Simulation summary

CO on GaN(101̄0) where each outermost Ga holds one OH and each outermost N holds one H, coverage 1.01 per nm², intact
functional: r2SCAN+rVV10
remark: at best metastable, as a reacted form is lower in r2SCAN+rVV10
deformation energy of the surface: 0.01 eV
deformation energy of the adsorbate: 0.00 eV
interaction energy of the deformed adsorbate and surface: -0.23 eV
nonlocal dispersion term of the adsorption energy: -0.11 eV
zero-point energy change on adsorption: 0.02 eV
highest harmonic wavenumber of the adsorbate: 2196 cm-1

H₂ adsorbed on the hydroxylated monoclinic HfO₂ (001) surface (7.6 bridging OH/nm²), coverage 0.95 per nm², intact
functional: r2SCAN+rVV10
deformation energy of the surface: 0.01 eV
deformation energy of the adsorbate: 0.00 eV
interaction energy of the deformed adsorbate and surface: -0.14 eV
nonlocal dispersion term of the adsorption energy: -0.06 eV
zero-point energy change on adsorption: 0.08 eV
highest harmonic wavenumber of the adsorbate: 4318 cm-1

CF₃ precursor or reactant on an unpassivated monoclinic ZrO₂(1̄11) surface, coverage 0.75 per nm², intact
functional: r2SCAN+rVV10
remark: at best metastable, as a reacted form is lower in r2SCAN+rVV10
deformation energy of the surface: 2.63 eV
deformation energy of the adsorbate: 0.36 eV
interaction energy of the deformed adsorbate and surface: -4.56 eV
nonlocal dispersion term of the adsorption energy: -0.26 eV
zero-point energy change on adsorption: 0.07 eV
highest harmonic wavenumber of the adsorbate: 1366 cm-1

W(NtBu)2(NMe2)2 adsorbed on bare AlN(10-10), coverage 0.59 per nm², intact
functional: r2SCAN+rVV10
remark: at best metastable, as a reacted form is lower in r2SCAN+rVV10
deformation energy of the surface: 0.72 eV
deformation energy of the adsorbate: 2.72 eV
interaction energy of the deformed adsorbate and surface: -8.27 eV
nonlocal dispersion term of the adsorption energy: -1.13 eV

GaMe3 adsorbed on GaAs(110), with one OH on each top Ga and one H on each top As, coverage 0.74 per nm², intact
functional: r2SCAN+rVV10
remark: the surface is metastable, as it has a lower form; at best metastable, as a reacted form is lower in r2SCAN+rVV10
deformation energy of the surface: 0.17 eV
deformation energy of the adsorbate: 0.21 eV
interaction energy of the deformed adsorbate and surface: -1.48 eV
nonlocal dispersion term of the adsorption energy: -0.32 eV

acetylacetone (enol) adsorbed on Ge(111), with one H on each top Ge atom, coverage 0.80 per nm², intact
functional: r2SCAN+rVV10
deformation energy of the surface: 0.01 eV
deformation energy of the adsorbate: 0.00 eV
interaction energy of the deformed adsorbate and surface: -0.36 eV
nonlocal dispersion term of the adsorption energy: -0.27 eV

NH₂ adsorbed on bare tetragonal SrTiO₃(001) with TiO₂ termination, coverage 0.83 per nm², intact
functional: r2SCAN+rVV10
remark: the real surface's reconstruction is left out
deformation energy of the surface: 0.21 eV
deformation energy of the adsorbate: 0.04 eV
interaction energy of the deformed adsorbate and surface: -1.45 eV
nonlocal dispersion term of the adsorption energy: -0.12 eV
zero-point energy change on adsorption: 0.15 eV
highest harmonic wavenumber of the adsorbate: 3585 cm-1

O₃ adsorbed on low-cristobalite SiO₂(101) with a surface NH₂ density of 4.9 nm⁻², coverage 0.61 per nm², intact
functional: r2SCAN+rVV10
remark: the surface is metastable, as it has a lower form; at best metastable, as a reacted form is lower in r2SCAN+rVV10
deformation energy of the surface: 0.07 eV
deformation energy of the adsorbate: 0.02 eV
interaction energy of the deformed adsorbate and surface: -0.47 eV
nonlocal dispersion term of the adsorption energy: -0.13 eV
zero-point energy change on adsorption: 0.03 eV
highest harmonic wavenumber of the adsorbate: 1176 cm-1

acetic acid adsorbed on Si(100)-(2×1), with one Br on each dimer atom, coverage 0.85 per nm², intact
functional: r2SCAN+rVV10
deformation energy of the surface: 0.01 eV
deformation energy of the adsorbate: 0.00 eV
interaction energy of the deformed adsorbate and surface: -0.33 eV
nonlocal dispersion term of the adsorption energy: -0.16 eV